Calculated properties

bare Ta(110) surface, reaction F* + H* → HF (ligand's removal by adsorbed hydrogen; following HF → F* + H*), 1.23 nm² surface cell | r2SCAN+rVV10 | Bader charge of the reacting F atom at the transition state -0.75 e | Bader charge of the reacting H atom at the transition state 0.36 e